DFT results

The recoil ejection of GeH from the surface of (110) face of germanium with one hydrogen atom bonded to each outermost atom (single trajectory, recoil energy 8.827 eV, whole GeH group kicked along the outward surface normal, 3 Ge–Ge bonds to the surface, group's Ge atom 1.26 Å below the topmost atom, 1.36 nm² cell, 0 K) was studied in r2SCAN molecular dynamics, where its height gain of the GeH after 123.99 fs equals 3.53 Å and its height gain of the GeH after 164.19 fs equals 4.00 Å.